First-principles data

- Heusler MnNi2Ge (Fm-3m), +3% uniaxial strain along [001]: optB88-vdW electronic density of states near the Fermi level (within about 0.2 eV) 0.688 states/eV per atom, mean magnitude of the group velocity on the Fermi surface 3.859 10⁵ m/s, spin polarization near EF -26.01 %, maximum spin magnetic moment on a single atom 3.254 μ_B
- orthorhombic Pb4C3Ge (Amm2, no. 38): LAK computed energy band gap 0.00 eV
- orthorhombic MgSiN2 (Pna21, no. 33), [010] axis strained uniaxially by +1.2%: PET-OMat-S (machine-learned potential) lowest Γ-point phonon frequency excluding acoustic modes (imaginary reported as negative) 216.2 cm-1
- trigonal In6NP3Sb2 (P3m1, no. 156): PBEsol electronic density of states near the Fermi level (within about 0.4 eV) 0.092 states/eV per atom
- ilmenite-type CoMnO3: PBE+U average volume per atom 10.0 Å^3/atom
- Zr3TiN4 (R-3m): PBE electronic density of states near the Fermi level (within about 0.2 eV) 0.339 states/eV per atom
- Ti2Pt2GeSi (R3m), -1% biaxial strain in the (11-20) plane: PBEsol (remark: doubtful) electron effective mass m* 0.53 mₑ
- monoclinic ordered Ga0.75Al0.25N (Pm, no. 6), (001)-plane biaxial strain: -1%: PBE+D3 electron effective mass m* 0.21 mₑ